DFT results

r2SCAN predicts that A-type Y$_2$O$_3$ (P-3m1, no. 164) has a static permittivity of 18.8. In experiments on Y2O3 (Ia-3), the static permittivity is 15 (gate dielectric).

PBEsol predicts that Li4SrSb2 (R-3m) has a static permittivity of 17.0.

r2SCAN predicts that Cs2Rb2OIBr (I4mm) has a static permittivity of 7.4.

r2SCAN+D4 gives Ba$_2$HgO$_2$Br$_2$ (C2/m, no. 12) ([001] axis strained uniaxially by -1.2%) a static permittivity of 9.3.

PBEsol gives SrCaAuP (F-43m, no. 216) (remark: doubtful) a static permittivity of 53.1.

PBEsol predicts that ZnSe (R3m, no. 160) (remark: doubtful) has a static permittivity of 10.1. As measured, ZnSe (phase not stated) has a static permittivity of 9.1 (single crystal, low frequency, cubic).

r2SCAN gives CdB$_2$GeO$_6$ (R-3, no. 148) a static permittivity of 9.2.

PBEsol gives K2HgSiS2Se2 (C2) a static permittivity of 13.2.

r2SCAN predicts that Tl$_2$Ti$_2$O$_7$ (C2/m, no. 12) has a static permittivity of 16.9.

PBEsol predicts that chalcopyrite CuBSe$_2$ (I-42d, no. 122) ([110] axis strained uniaxially by +1.5%) (remark: doubtful) has a static permittivity of 10.8.

PBEsol gives BaSrPCl (R3m, no. 160) (remark: doubtful) a static permittivity of 15.1.

PBEsol gives BeZn$_3$S$_4$ (R3m, no. 160) a static permittivity of 8.7.